Simulation summary

Compound; Method; Separation work [J m-2]; d_min (film–substrate) [Å]; Dipole potential step across the interface [eV]
cubic CdSe(110)/orthorhombic Zn2SnO4(010) [spinel (110)] interface; r2SCAN+rVV10; 1.24; 2.25; 0.252